First-principles data

Task: estimate the RPBE result for substitutional Co on the Si site at the (112)[1-10] symmetric tilt grain boundary of C11b MoSi2 (solute coverage of 1.22 nm⁻²) (remark: not checked against measurements).
Answer: segregation energy from the same sort of site in bulk MoSi2 (negative if bound) (most stable site) -1.25 eV

Task: estimate the RPBE on r²SCAN geometries result for Ta migration by the vacancy mechanism in WSi2 in I4/mmm (on W's site, paired with a vacancy of W) (remark: not checked against measurements; a structure wasn't relaxed in its final electronic state; an upper bound; activation energies built on it missed their lab check).
Answer: migration barrier (within the (001) plane) 6.61 eV, upper bound on the migration barrier (in all three dimensions) 9.25 eV and top of the highest hop in which the guest moves (above the lowest guest-vacancy pair) 6.16 eV

Task: estimate the B2GP-PLYP-D3(BJ)//ωB97X-D3(BJ) result for the gas-phase ion-pair formation e⁻ + TiMeF3 → TiF3⁻ + CH3⁺ + e⁻ (remark: not checked against measurements).
Answer: thermochemical threshold energy at 0 K 11.29 eV

Q: What does r2SCAN give for one additional Zn atom in an amorphous SiO2 network carrying one OH group per six Si atoms (total charge 0, sample mean over the set of cells) (remark: the glass is a bond-switching model)?
A: The Bader charge of Zn (at the transition state of migration) is 0.60 e, the net spin moment (at the transition state of migration) is 0 μB, the distance from Zn to its nearest atom (at the transition state of migration) is 1.83 Å and the strain energy of the glass (at the transition state of migration) is 3.55 eV.